Computed values

Crystal & Space group & System & Functional & Remark & Result \\
\hline
Cd3Be2SSe4 & R3m & - & DFT-HSE06 & - & calculated minimum direct band gap 1.893 eV \\
orthorhombic Ta3FePt & Cmme & - & DFT-HSE06 & - & calculated E_gap 0.00 eV \\
Ti4IrCo & P4/mmm & - & SevenNet-0 (machine-learned potential) & - & VRH shear modulus G 44.33 GPa; Young's modulus (Voigt–Reuss–Hill average) 123.1 GPa; c11 235.4 GPa; c12 161.7 GPa; c13 158.4 GPa; c33 227.2 GPa \\
orthorhombic SiI3At & Pmn21 & - & HSE06+D3 & - & calculated minimum direct band gap 3.344 eV; directional harmonic mean hole mass ⟨1/m_h*⟩⁻¹ 1.231 m_e \\
monoclinic C4H4N8 & P21/c & - & HSE06+D3(BJ) & - & electron band mass 1.58 m_e \\
rhombohedral Ba4CaTe5 & R-3m & (0001) in-plane biaxial strain of -1.5% & PET-OMat-S (machine-learned potential) & - & atomic volume 41.3 Å^3/atom \\
monoclinic Tl4Ga4SeSTe6 & Pm & - & DFT-PBEsol & - & average distance from the Tl site to its 6 nearest neighbors 3.256 angstrom \\
tetragonal YSc2AlC & P4/mmm & - & DFT-HSE06 & - & mean density of states in a window of roughly ±0.2 eV centred on E_F 0.119 states/eV per atom; VRH shear modulus G 83.96 GPa; Young's modulus (Voigt–Reuss–Hill average) 196.3 GPa; c11 212.3 GPa; c12 53.84 GPa; c13 32.69 GPa \\
tetragonal bismuth oxytelluride & I4/mmm & - & DFT (LDA) & - & atomic volume 19.5 Å^3/atom \\
orthorhombic LaPtAl2 & Cmcm & - & DFT-PBEsol & - & atomic volume 21.2 Å^3/atom \\
Y2ZnPtO6 & C2/m & - & r²SCANh & - & calculated E_gap 3.20 eV \\
monoclinic In2Ga4Te5Se & Cm & (010) in-plane biaxial strain of +1.5% & rev-vdW-DF2 & - & strain energy per atom 1.773 meV/atom; ⟨σ_∥⟩ (tension positive) 0.649 GPa \\
trigonal Ca3Au2Zn2Sb4 & P-3m1 & (0001) in-plane biaxial strain of -1.2% & DFT-r2SCAN & - & atomic volume 25.4 Å^3/atom \\
C12H12Br2Cl2CuN2 & P-1 & +3% biaxial strain in the (001) plane, other dimensions held & HSE06+D3 & - & total magnetic moment per atom 0.03 Bohr magnetons per atom \\
monoclinic VSn2S3Te2Se & Cm & constrained to the TaSn2S3Te2Se lattice & MS0 & doubtful & mean density of states in a window of roughly ±0.2 eV centred on E_F 0.345 states/eV per atom \\
tetragonal Zr5W4 & I4/mmm & - & PET-OMAD-S (machine-learned potential) & - & atomic volume 18.8 Å^3/atom \\